Calculated properties

ordered Al0.5In0.5Sb (P-4m2, no. 115) by HSEsol (remark: doubtful: it includes the strain energy of another functional's geometry) -> InSb–AlSb mixing energy (F-43m endmembers as reference) 5.770 meV per atom